First-principles data

Compound  Symmetry  Functional  Result
AsGa2In2O10Tl(100) surface  #2  band alignment in G0W0 (on r2SCAN's bands)  G0W0 ionization potential 8.30 eV; EA (G0W0, most stable surface) 5.07 eV
potassium cuprate(III) (KCuO2)  #63  r²SCAN  compression modulus 41 GPa
Au2Ba4HfO8Sc2  #139  TASK  theoretical bandgap 2.64 eV
B4TaW3  #6  r²SCAN  volume 10.6 Å³ per atom
TKP (K3PO4)  #62  HSE  theoretical bandgap 5.82 eV
LiCr4Mo(CO)20(C2HNF2)3(CN)F2  #1  r2SCAN+rVV10  G 6 GPa; Young's modulus E 15 GPa
PbBi2O4  P2  optB86b-vdW  net spin moment 0.00 μB per atom
FePd2  P63/mmc  r2SCAN, for its lowest face  surface energy γ 1.13 J/m^2; WF 4.57 eV
PbS4Sc2  #227  r2SCAN+rVV10  E_f -1.70 eV/atom
AgAsHfO  #129  r²SCAN  density ρ 9.95 g/cc; formation energy with respect to competing phases 209 meV/atom; energy of cohesion 5.27 eV/atom
CuLiLu2Se4(11-20) surface  #160  r2SCAN+rVV10  surface formation energy 0.89 J/m^2
Ga4KPt3  #123  r2SCAN+rVV10  compression modulus 104 GPa
AlLiNiPt2Sn2Zr3  #44  GGA-PBEsol  compression modulus 139 GPa
C16Ca4GaHg2K  #164  r2SCAN+rVV10  theoretical bandgap 0.00 eV
2H-NaS2Ta  -  r²SCAN  compression modulus 88 GPa
AgInSnSe2S2  Imma  G₀W₀@r2SCAN (with r2SCAN's spin-orbit coupling added)  theoretical smallest direct gap from G0W0 with spin-orbit coupling 1.19 eV; theoretical difference between the direct and fundamental band gaps (G0W0+SOC) 0.08 eV